First-principles data

Within ωB97M-V//ωB97X-D3(BJ), gaseous Fe(chd)(CO)2 (name: dicarbonyl(1,3-cyclohexadiene)iron) is found to have a Fe 3d share of the extra electron's orbital in the relaxed anion of 56 %, a C 2p share of the extra electron's orbital in the relaxed anion of 26 %, a O 2p share of the extra electron's orbital in the relaxed anion of 13 % and a root-mean-square radius of the extra electron's orbital in the relaxed anion of 1.6 Å.